Computed values

Compound	Space group	Method	Result
Ba3Ge2N2	P21/m, No. 11	r2SCAN+rVV10	magnetization M 0.00 μB per atom
NiMo2O7	P-1	r2SCAN+U+rVV10	density 5.40 g/cm³; energy above the lowest-energy combination of other phases 41 meV/atom